Calculated properties

## amorphous InGaZnO₄ with a low mass density of 4.75 g cm⁻³, O atom (of a hydroxyl; neighbours Zn at 2.07 Å (which has 5 O), In at 2.09 Å (4 O); H at 0.968 Å; 0.97 Å from the defect) at an O vacancy holding two H (charge +2; as one H on metal and a hydroxyl; the missing O was bonded to 2 In, 1 Ga and 1 Zn; nearest metals Zn at 2.0 Å, Ga at 2.1 Å, In at 2.6 Å, In at 2.7 Å and Ga at 3.3 Å)
HSE06 on r2SCAN geometries results
remark: such values missed their lab check; a learned potential made the glass
quadrupole coupling C_Q of ¹⁷O: 7.89 MHz
field-gradient asymmetry η: 0.59